First-principles data

When a freestanding (11-20) thin film (t = 0.63 nm) of Al3Pd2 (P-3m1) (3-layer slab at 300 K, current in the [0001] direction) is calculated with PBEsol on rescaled r2SCAN geometries (remark: not checked against measurements), the ballistic conductance normalised to width is 6.09 G₀/nm, the ballistic Landauer conductance per cross-sectional area G/A is 0.747 ×10¹⁵ S/m², the ratio of ballistic conductance per cross-sectional area to that of the bulk is 1.62 and the conductivity relative to bulk at the same constant relaxation time is 1.39.